Computed values

Formula  Space group  System  Functional  Remark  Result
GaYSr₂S₅  Cmc2₁, orthorhombic  -  r2SCAN  -  highest polar longitudinal optical phonon frequency 406 1/cm
SbAsSe₃  Pnma, orthorhombic  -  r2SCAN+rVV10  -  constant-volume specific heat (Cv, 298 K) 0.278 J/(g K)
Pt₂PdMgO₆  Cmmm, orthorhombic  -  r2SCAN  -  phonon cutoff frequency 755 1/cm; highest LO phonon frequency at Γ 737 1/cm; average phonon wavenumber 403 1/cm; Debye temperature from the first moment of the phonon density of states 774 K; largest gap in the phonon spectrum 0 1/cm; phonon zero-point energy E_ZP 75.0 meV per atom
RuCoBaO₆  P312, trigonal  -  r2SCAN+U  -  mean onsite force constant of the barium atoms 73 N/m; mean onsite force constant of the cobalt atoms 477 N/m; mean onsite force constant of the ruthenium atoms 633 N/m; mean onsite force constant of the oxygen atoms 219 N/m
erbium ruthenate pyrochlore  -  -  r2SCAN  4f levels left out  formation energy relative to the convex hull 0.0 meV per atom; ρ_calc 8.41 g/cm³; total magnetic moment without the 4f contribution 0.00 μB per formula unit
delafossite silver chromite  R3̄m, rhombohedral  at a temperature of 300 K  r2SCAN+U  -  lattice thermal conductivity κ_L of an individual 100 nm crystallite along the a axis 34 W/mK; single-grain lattice thermal conductivity κ_l (b axis, 100 nm grain) 34 W/mK; intragranular κ_lat along the c axis (grain size 100 nm) 20 W/mK
AlSiP₃  Pnma, orthorhombic  -  r2SCAN + spin-orbit coupling  The undoped crystal's own electrons and holes change the coefficient by 10 μV/K or more up to 10¹⁸ per cm³ at 600 K and up to 10¹⁹ at 900 K, and the second set's often at heavier doping and lower temperature too. Those values hang on the gap, and on giving electrons and holes the same relaxation time. r2SCAN usually makes a gap too narrow. HSE06 gives these bands a gap of 0.87 eV  intrinsic σ/τ along the a axis at 300 K 0.00015 ×10¹⁸ per Ω m s; intrinsic σ/τ along the a axis at 600 K 0.062 ×10¹⁸ per Ω m s; intrinsic σ/τ along the a axis at 900 K 0.57 ×10¹⁸ per Ω m s; ratio of b-axis electrical conductivity to relaxation time at 300 K without doping 5.2e-05 ×10¹⁸ per Ω m s; ratio of b-axis electrical conductivity to relaxation time at 600 K without doping 0.021 ×10¹⁸ per Ω m s; ratio of b-axis electrical conductivity to relaxation time at 900 K without doping 0.20 ×10¹⁸ per Ω m s
half-Heusler RhHfSb  -  -  r2SCAN + spin-orbit coupling  The undoped crystal's own electrons and holes change the coefficient by 10 μV/K or more up to 10¹⁸ per cm³ at 900 K, and the second set's often at heavier doping and lower temperature too. Those values hang on the gap, and on giving electrons and holes the same relaxation time. HSE06 gives these bands a gap of 1.44 eV  intrinsic charge-carrier density (n_i, 600 K) 1.9e+15 cm⁻³; intrinsic charge-carrier density (n_i, 900 K) 1.8e+17 cm⁻³
open-framework silicon (Si24)  -  -  HSE06 + spin-orbit coupling  -  intrinsic σ/τ along the a axis at 600 K 0.00091 ×10¹⁸ per Ω m s; intrinsic σ/τ along the a axis at 900 K 0.044 ×10¹⁸ per Ω m s; ratio of b-axis electrical conductivity to relaxation time at 600 K without doping 0.00020 ×10¹⁸ per Ω m s; ratio of b-axis electrical conductivity to relaxation time at 900 K without doping 0.0095 ×10¹⁸ per Ω m s; σ_cc/τ at zero doping and T = 600 K 6.1e-05 ×10¹⁸ per Ω m s; σ_cc/τ at zero doping and T = 900 K 0.0033 ×10¹⁸ per Ω m s
GaAgTeS  Cc, monoclinic  -  r2SCAN+rVV10  -  RMS atomic displacement (Te, a axis, 298 K) 0.114 Å; u_rms(Te) along b at 298 K 0.114 Å; rms thermal displacement of Te atoms parallel to c at 298 K 0.137 Å; RMS atomic displacement (S, a axis, 298 K) 0.116 Å; u_rms(S) along b at 298 K 0.117 Å; rms thermal displacement of S atoms parallel to c at 298 K 0.109 Å
Ta₂Ca₃O₈  C2/c, monoclinic  -  r2SCAN  -  a-axis CTE at 300 K -29.0 ×10⁻⁶ K⁻¹; coefficient of linear thermal expansion (CLTE) parallel to b at 300 K 13.1 ×10⁻⁶ K⁻¹; lattice thermal expansion coefficient (1/c)(dc/dT) at 300 K 36.0 ×10⁻⁶ K⁻¹
ErNaS₂  R3̄m, rhombohedral  -  r2SCAN  -  high-frequency dielectric constant 4.76; lattice contribution to the static dielectric constant 7.56; optical index n 2.18; Δn 0.264; sub-gap reflectivity R 0.138; electronic contribution to the polarizability 11.7 Å³ per formula unit
SiSeS  P2₁/c, monoclinic  at a temperature of 600 K  r2SCAN+rVV10  -  upper cut-off frequency enclosing 50% of the integrated spectral thermal conductivity κ(ω) for 100 nm grains 50 1/cm; upper cut-off frequency enclosing 90% of the integrated spectral thermal conductivity κ(ω) for 100 nm grains 373 1/cm
BaMnSe₂O₈  R3̄, rhombohedral  -  r2SCAN+U  -  mean onsite force constant of the barium atoms 64 N/m; mean onsite force constant of the manganese atoms 128 N/m; mean onsite force constant of the selenium atoms 944 N/m; mean onsite force constant of the oxygen atoms 254 N/m
NdNiGa  Pnma  -  r2SCAN  -  ω_p 2.7 eV; v_F,rms 0.31 ×10⁶ m/s; density of states at the Fermi level for both spins 0.58 per eV per atom; electron-phonon coupling strength 0.52; electron-phonon coupling parameter for transport 0.53; phonon energy at 50% of the integrated transport EPC strength λ_tr 12 meV
Dion–Jacobson Ta₂NdRbO₇  P4/mmm, tetragonal  free carriers (electrons)  HSE06  -  thermopower at 300 K for a doping level of 1e+18 cm⁻³ -468 uV/K; thermopower at 300 K for a doping level of 1e+19 cm⁻³ -270 uV/K; thermopower at 300 K for a doping level of 1e+20 cm⁻³ -83 uV/K; thermopower at 300 K for a doping level of 1e+21 cm⁻³ -19 uV/K